At the optB88-vdW on rev-vdW-DF2 geometries level, an ordered monolayer of the aminosilane C11H19NSi (O-H* + R-SiMe2(NMe2) → O-SiMe2R* + HNMe2, R = benzyl) on α-quartz SiO2(0001) with 9.7 geminal silanols per nm² (1.95 molecules per nm², 2 per cell) (remark: not checked against measurements) shows a monolayer formation energy per molecule from the uncoated substrate and the vapor (negative values favorable) of -1.10 eV. At the optB88-vdW on rev-vdW-DF2 geometries level, an ordered monolayer of the carboxylic acid C13H23F3O2 (R-COOH → RCOO* + H*, R = 12,12,12-trifluorododecyl, H* on a surface anion) on bare (001)-oriented monoclinic HfO2 surface (grafting density 3.79 molecules/nm², 1 per simulation cell) (remark: not checked against measurements; the surface may rebuild to a lower form; includes a rearrangement of the surface) shows a monolayer formation energy per molecule from the uncoated substrate and the vapor (negative values favorable) of -3.93 eV. At the rev-vdW-DF2 level, an ordered monolayer of the amine C4H11N (R-NH2 → RNH2*, R = butyl) on bare tetragonal SrTiO3(001), TiO2-ended (grafting density 3.3 molecules/nm², 1 per simulation cell) (remark: not checked against measurements) shows a monolayer formation energy per molecule from the uncoated substrate and the vapor (negative values favorable) of -1.44 eV and an area-normalized reaction energy with respect to the uncoated substrate and the vapor (negative values favorable) of -4.8 eV/nm². According to optB88-vdW on rev-vdW-DF2 geometries, an ordered monolayer of the thiol C4H10S (R-SH → RS* + H*, R = butyl, H* on a surface anion) on clean β-Ga2O3(010) (grafting density 4.37 molecules/nm², 3 per simulation cell) (remark: not checked against measurements; the uncoated surface has a lower, rebuilt form) has a monolayer formation energy per molecule from the uncoated substrate and the vapor (negative values favorable) of -2.37 eV. According to r2SCAN+rVV10 on rev-vdW-DF2 geometries, an ordered monolayer of the thiol C8H18S (R-SH → RS* + ½ H2, R = octyl) on clean β-Mo2N(001) (grafting density 3.69 molecules/nm², 2 per simulation cell) (remark: not checked against measurements; r2SCAN+rVV10's magnetism here may be an artefact; the uncoated surface has a lower, rebuilt form) has a monolayer formation energy per molecule from the uncoated substrate and the vapor (negative values favorable) of -2.90 eV. According to rev-vdW-DF2, an ordered monolayer of the phosphonic acid C11H25O4P (R-PO(OH)2 → RPO3H* + ½ H2, R = 11-hydroxyundecyl) on bare Ni(111) (3.85 molecules per nm², 1 per cell) (remark: not checked against measurements) has a monolayer formation energy per molecule from the uncoated substrate and the vapor (negative values favorable) of -2.29 eV, an area-normalized reaction energy with respect to the uncoated substrate and the vapor (negative values favorable) of -8.8 eV/nm² and a surface work function prior to functionalisation of 5.37 eV. At the BEEF-vdW on rev-vdW-DF2 geometries level, an ordered monolayer of the alkyne C14H26 (C-H* + R-C≡CH → C-CH=CHR*, R = dodecyl) on H-terminated diamond(111), with one H on each top C atom (grafting density 3.65 molecules/nm², 1 per simulation cell) (remark: not checked against measurements) shows a monolayer formation energy per molecule from the uncoated substrate and the vapor (negative values favorable) of -1.66 eV. According to r2SCAN+rVV10 on rev-vdW-DF2 geometries, an ordered monolayer of the sulfonic acid C18H38O3S (R-SO3H → RSO3* + ½ H2, R = octadecyl) on bare Ag(111) (3.47 molecules per nm², 1 per cell) (remark: not checked against measurements) has a monolayer formation energy per molecule from the uncoated substrate and the vapor (negative values favorable) of -2.48 eV and a surface work function prior to functionalisation of 4.57 eV. At the rev-vdW-DF2 level, an ordered monolayer of the sulfonic acid C8H18O3S (R-SO3H → RSO3* + H*, R = octyl, H* on a surface anion) on pristine (110) surface of rutile TiO2 (grafting density 3.49 molecules/nm², 2 per simulation cell) (remark: not checked against measurements; sensitive to the slab's thickness) shows a monolayer formation energy per molecule from the uncoated substrate and the vapor (negative values favorable) of -2.47 eV and an area-normalized reaction energy with respect to the uncoated substrate and the vapor (negative values favorable) of -8.6 eV/nm². According to rev-vdW-DF2, an ordered monolayer of the aminosilane C8H21NSi (O-H* + R-SiMe2(NMe2) → O-SiMe2R* + HNMe2, R = butyl) on Si(111), with one OH on each top Si atom (grafting density 2.61 molecules/nm², 1 per simulation cell) (remark: not checked against measurements) has a monolayer formation energy per molecule from the uncoated substrate and the vapor (negative values favorable) of -1.03 eV and an area-normalized reaction energy with respect to the uncoated substrate and the vapor (negative values favorable) of -2.7 eV/nm². At the optB88-vdW on rev-vdW-DF2 geometries level, an ordered monolayer of the phosphonic acid C11H25O4P (R-PO(OH)2 → RPO3H* + ½ H2, R = 11-hydroxyundecyl) on bare Rh(111) substrate (grafting density 4.6 molecules/nm², 2 per simulation cell) (remark: not checked against measurements) shows a monolayer formation energy per molecule from the uncoated substrate and the vapor (negative values favorable) of -2.94 eV. According to optB88-vdW on rev-vdW-DF2 geometries, an ordered monolayer of the phosphonic acid C8H19O3P (R-PO(OH)2 → RPO3* + H2, R = octyl) on bare Ta(110) substrate (grafting density 3.72 molecules/nm², 2 per simulation cell) (remark: not checked against measurements) has a monolayer formation energy per molecule from the uncoated substrate and the vapor (negative values favorable) of -5.00 eV.